Calculated properties

| compound | case | method | result |
|---|---|---|---|
| cubic Laves phase YIr2 | ε_biax = -1% in the (001) plane | GGA-PBEsol | ρ 15.09 g/cm3; average distance from each atom to its closest neighbor 2.776 Å; d_min(Y–first shell) 3.081 Å; longest Y–neighbour distance in the first coordination sphere 3.235 Å; lattice strain perpendicular to the (001) planes 1.070 % |
| Sb2 Se2 Te1 | nanosheet | r2SCAN+D4 | electron affinity (EA) 4.66 eV |